- LaPd4In2 in I4/mmm, No. 139, (101) slab, 4.4 Å film: r²SCAN+SOC density of electronic states g(E) within roughly 0.2 eV on either side of the Fermi level 0.590 states/eV per atom
- Mg5ZnO6 in P-4m2, No. 115, P-for-O substitution (P_O) (site 1 of 3), 1 in 12: TASK net μ_spin per cell 0.998 Bohr magnetons, maximum local spin moment 0.365 Bohr magnetons
- MgAg2GeTe4 in I-42m, (100) surface, 15.8 Å film: WC VBM depth below vacuum 5.46 eV
- Cd2Hg2MgZn5Se10 in Pm, No. 6: HSE06 strong-absorption edge at α = 10 × 10⁴ cm⁻¹ 2.749 eV, reflectance (589 nm) 24.80 %, n(589 nm) 2.954, n(193 nm) 2.602, imaginary part of the refractive index at 193 nm 2.262
- CaAg3Ga2 in P6/mmm, neutral N interstitial, 36-atom cell: N12 density of electronic states g(E) within roughly 0.4 eV on either side of the Fermi level 0.374 states/eV per atom
- TaNbSnO6 in C2, No. 5: HSE06 average bond length from Ta to its 6 closest atoms 2.000 angstrom, average bond length from Nb to its 6 closest atoms 2.004 angstrom
- Ru2Rh3Pt2 in C2/m, No. 12: LDA density of electronic states g(E) within roughly 0.4 eV on either side of the Fermi level 1.247 states/eV per atom
- Mg3Zn4O7 in R3, No. 146, neutral vacancy on the Mg sublattice (V_Mg), 28-atom cell: r2SCAN mean radial shift ⟨Δr⟩ of the defect's first neighbours (negative if inward) 0.222 angstrom, largest displacement of a host atom 0.227 angstrom
- Ru5Si3 in Pbam, No. 55: r2SCAN density of electronic states g(E) within roughly 0.4 eV on either side of the Fermi level 0.735 states/eV per atom
- TaRuCu2 in I4/mmm, No. 139, Mo-for-Ru substitution (Mo_Ru), 1 in 9: SevenNet-l3i5 (machine-learned potential) ΔE_sub 0.55 eV
- anti-K2NiF4-type K4OBr2, Se-for-Br substitution (Se_Br), 1 in 10: LDA calculated max. energy gap near EF 1.251 eV, calculated HOMO-LUMO energy gap ΔEHL 0.000 eV
- MoCu4Ni3 in Pmm2: vdW-DF2 ΔEf 0.11 eV atom⁻¹
- In5P2As3 in I-4m2, No. 119, (100) slab, 4.2 Å film: PBEsol VBM depth below vacuum 5.14 eV
- Ti2TaCo3 in P4/mmm, No. 123, (101) slab, 8.2 Å film: r2SCAN surface energy σ 2.57 J m⁻²
- Ir2Co3Ag in P3m1, No. 156: PBEsol unit cell dimension a 2.651 angstrom, unit-cell parameter c 12.76 angstrom, mass density 14.31 g cm⁻³, mean NN distance 2.525 angstrom, shortest interatomic distance d_min 2.437 angstrom
- Pt4CuSe8 in R-3m, No. 166: r²SCAN+SOC density of electronic states g(E) within roughly 0.4 eV on either side of the Fermi level 0.231 states/eV per atom
- YScCu2 in P4/mmm, (110) surface, 7.0 Å film: LDA work function Φ 2.85 eV
- Y3CoTe in P21/m, No. 11: PBEsol+DMFT max. long-lived d moment (PM state) 0.143 Bohr magnetons, max. d-shell μ_inst 1.442 Bohr magnetons, m*/m_band 1.102
- Y3VO7 in C2221, neutral O vacancy (site 1 of 5), 44-atom cell, from the pure elements: PBEsol defect formation energy 5.51 eV
- MnAsSe4, Ti-for-Mn substitution (Ti_Mn) in a sheet, 16.7% Ti: PBEsol distance between the outermost atomic planes 3.094 angstrom, avg. dopant–NN distance (6 neighbors) 2.538 angstrom, change in the in-plane area per atom 0.179 %
- Mg2PdBi in P4/mmm, No. 123: r2SCAN unit cell dimension a 3.299 angstrom, unit-cell parameter c 7.745 angstrom
- In3AlSbAs3 in Amm2, No. 38: PET-OMAD-S (machine-learned potential) ΔEf -0.19 eV atom⁻¹
- NiAgAl2 in P4/mmm, No. 123: MACE-MPA-0 (machine-learned potential) V/N 14.1 Å³/atom
- Ti2InS in R3m, B substituting for S, 1 in 7: BLYP density of electronic states g(E) within roughly 0.4 eV on either side of the Fermi level 0.724 states/eV per atom